r2SCAN on HSE06 geometries predicts that interstitial O in wurtzite AlN (P63mc) (charge -1, spin 1/2, about Cs symmetry, nucleus: Al with 5 N at 1.92 to 2.05 Å, 2.05 Å from the atom with the most spin) (remark: this charge is never the stable one) has a ²⁷Al C_Q of 2.06 MHz and a N↑ − N↓ in the atom's Voronoi cell of 0.018 electrons.
DD-PBE0 on HSE06 geometries predicts that C_O–H_i in alpha-Al2O3 (charge 0, spin 1/2, about C1 symmetry, nucleus: Al with 5 O at 1.84 to 2.03 Å, 1 C at 1.97 Å and 1 H at 2.11 Å, 1.97 Å from the atom with the most spin) has a ²⁷Al C_Q of -8.68 MHz and a N↑ − N↓ in the atom's Voronoi cell of 0.034 electrons.